Calculations on VCo₃ [P6₃/mmc, hexagonal] with MACE-MPA-0 (a learned potential that was trained on PBE), at its own relaxed structure and not DFT's yield an enthalpy of formation of -0.17 eV atom⁻¹.